Task: estimate the HSE06 hybrid DFT result for Mo₅WIr₄Ni₂ in Cm, monoclinic (remark: doubtful: it includes the strain energy of another functional's geometry).
Answer: mixing energy relative to Mo₃Ir₂Ni and W₃Ir₂Ni in the P6̄m2 structure 0.129 meV atom⁻¹